DFT-PBEsol predicts that a neutral Sb-on-In antisite defect (site 3 of 3) in AlGaIn2Sb4 (space group P-4m2) (32-atom cell) (remark: doubtful) has a total magnetization of the cell of 0.124 μB and a highest spin magnetic moment among all atomic sites of 0.010 μB. DFT-PBEsol predicts that a neutral Na vacancy in BiNaO6Ti2 (space group P4mm) (40-atom cell) (remark: doubtful) has a total magnetization of the cell of 0.184 μB and a highest spin magnetic moment among all atomic sites of 0.013 μB. DFT-r2SCAN gives a Mn atom occupying a Cu lattice site in BaCu2O2 (space group I41/amd) (1 in 12) a total magnetization of the cell of 4 μB and a highest spin magnetic moment among all atomic sites of 3.411 μB. r2SCAN+rVV10 predicts that Cu substituting for Ni in Ra2IrNiO6 (space group Fm-3m) (1 in 4) has a total magnetization of the cell of 18.91 μB and a highest spin magnetic moment among all atomic sites of 1.753 μB. PBEsol+D3(BJ) gives a Si atom occupying a P lattice site in alpha-GeO8P2Sr (1 in 8) a total magnetization of the cell of 0.994 μB and a highest spin magnetic moment among all atomic sites of 0.599 μB. TM gives a Co atom occupying a vanadium lattice site in tetragonal zircon BiO4V (space group I41/amd) (1 in 6) (remark: doubtful: the moment doesn't fit the electron count, so bands are partly filled on this k-mesh) a total magnetization of the cell of 3.333 μB and a highest spin magnetic moment among all atomic sites of 2.096 μB. DFT-PBEsol predicts that an Au atom occupying a Si lattice site in Bi2O9Si3 (space group P63/m) (1 in 6) has a total magnetization of the cell of 0.999 μB and a highest spin magnetic moment among all atomic sites of 0.254 μB. DFT-r2SCAN gives a Re atom occupying a Si lattice site (site 2 of 2) in coesite (O2Si) (space group C2/c) (1 in 8) a total magnetization of the cell of 1 μB and a highest spin magnetic moment among all atomic sites of 0.526 μB. HSE06+D3(BJ) predicts that a Bi atom occupying a Si lattice site in InSiTe3 (space group P-31m) (8.33% Bi) (remark: doubtful) has a total magnetization of the cell of 0.500 μB and a highest spin magnetic moment among all atomic sites of 0.089 μB. rev-vdW-DF2 predicts that As substituting for S (site 3 of 3) in Sn2S3Se (space group Cm) (5.56% As) (remark: doubtful: the moment doesn't fit the electron count, so bands are partly filled on this k-mesh) has a total magnetization of the cell of 0.538 μB and a highest spin magnetic moment among all atomic sites of 0.081 μB. DFT-r2SCAN gives Zn substituting for Bi (3-fold site) in CaBi2TiO6 (space group R3) (1 in 6) a total magnetization of the cell of 1 μB and a highest spin magnetic moment among all atomic sites of 0.207 μB. DFT-r2SCAN gives Cr substituting for Pb in α-PbO (space group P4/nmm) (1 in 16) a total magnetization of the cell of 4 μB. r2SCAN+rVV10 gives a Ta atom occupying a Zr lattice site in GeSSe3Zr (space group Cmc21) (1 in 6) a total magnetization of the cell of 1 μB and a highest spin magnetic moment among all atomic sites of 0.481 μB. DFT-PBEsol predicts that Rh substituting for Zn (site 2 of 2) in 4H-ZnS (space group P63mc) (1 in 16) (remark: doubtful: the moment doesn't fit the electron count, so bands are partly filled on this k-mesh) has a total magnetization of the cell of 1.875 μB and a highest spin magnetic moment among all atomic sites of 0.938 μB. PBEsol+D3 predicts that a Ga atom occupying a Ge lattice site (6-fold site) in monoclinic CaGe2O5 (1 in 8) has a total magnetization of the cell of 1 μB and a highest spin magnetic moment among all atomic sites of 0.262 μB. HLE16 predicts that a neutral O vacancy (site 3 of 3) in K6Fe2O5 (space group Cm) (26-atom cell) has a total magnetization of the cell of 2.012 μB and a highest spin magnetic moment among all atomic sites of 3.459 μB. HSEsol gives a neutral P self-interstitial in InK2NaP2 (space group C2/c) (24-atom cell) (remark: doubtful) a total magnetization of the cell of 1 μB. WC gives a vanadium atom occupying an Al lattice site in Rh2O3(II)-type Al2O3 (12.5% V) a total magnetization of the cell of 2 μB and a highest spin magnetic moment among all atomic sites of 1.746 μB. DFT-r2SCAN gives a K atom occupying a Hg lattice site (site 2 of 2) in Hg2Mo2O7 (space group P-1) (1 in 8) a total magnetization of the cell of 1 μB and a highest spin magnetic moment among all atomic sites of 0.216 μB. sX-LDA predicts that a neutral Al interstitial in In3AlP2As2 (space group P3m1) (32-atom cell) (remark: doubtful) has a total magnetization of the cell of 0.000 μB and a highest spin magnetic moment among all atomic sites of 0.000 μB. WC predicts that a neutral Ca vacancy in CaCoH6Na (space group F-43m) (36-atom cell) has a total magnetization of the cell of 2 μB and a highest spin magnetic moment among all atomic sites of 0.528 μB. PBEsol+SOC gives an Au atom occupying a Mg lattice site in ordered Mg0.5Cd0.5S (space group P-4m2) (1 in 8) a total magnetization of the cell of 0.927 μB, a highest spin magnetic moment among all atomic sites of 0.270 μB and a largest absolute orbital contribution to an atom's magnetic moment of 0.194 μB. vdW-DF-cx predicts that a neutral S vacancy (next to 1 Al, 2 Cr and 1 Zn) in AlCrS4Zn (space group Imma) (28-atom cell) has a total magnetization of the cell of 12 μB and a highest spin magnetic moment among all atomic sites of 3.105 μB. DFT-PBEsol predicts that a Sb atom occupying a Mg lattice site in MgO3V (space group Cmcm) (12.5% Sb) has a total magnetization of the cell of 9 μB and a highest spin magnetic moment among all atomic sites of 0.922 μB. DFT (LDA) gives an In atom occupying a Sn lattice site (site 1 of 3) in S8Sn3Zr (space group P3m1) (1 in 9) a total magnetization of the cell of 0.988 μB and a highest spin magnetic moment among all atomic sites of 0.074 μB. DFT (LDA) predicts that Mo substituting for Te (site 3 of 5) in In7Te10 (space group R32) (1 in 20) has a total magnetization of the cell of 4 μB and a highest spin magnetic moment among all atomic sites of 2.824 μB. BEEF-vdW gives a Co atom occupying a Ni lattice site in trirutile NiO6Ta2 (1 in 4) (remark: doubtful: the moment doesn't fit the electron count, so bands are partly filled on this k-mesh) a total magnetization of the cell of 7.16 μB and a highest spin magnetic moment among all atomic sites of 1.576 μB. DFT (LDA) gives a Sb atom occupying a Te lattice site (site 3 of 3) in Mo2S5Te3W2 (space group P3m1) (1 in 9) (remark: doubtful) a total magnetization of the cell of 0.017 μB and a highest spin magnetic moment among all atomic sites of 0.003 μB. DFT-PBEsol gives HHf3O8Sr3 (space group I4/mcm) (middle pair) (remark: doubtful) a total magnetization of the cell of 0.233 μB and a highest spin magnetic moment among all atomic sites of 0.013 μB. BEEF-vdW predicts that Ge substituting for B in CsBC4N4 (space group C2/c) (1 in 4) has a total magnetization of the cell of 1 μB and a highest spin magnetic moment among all atomic sites of 0.178 μB. DFT-r2SCAN predicts that a neutral Te-on-At antisite defect (5-fold site) in At6Rb2Te (space group I4/m) (36-atom cell) has a total magnetization of the cell of 1 μB and a highest spin magnetic moment among all atomic sites of 0.420 μB. DFT-PBEsol predicts that a vanadium atom occupying a Si lattice site in reidite (O4SiZr) (space group I41/a) (1 in 4) has a total magnetization of the cell of 1 μB and a highest spin magnetic moment among all atomic sites of 0.735 μB.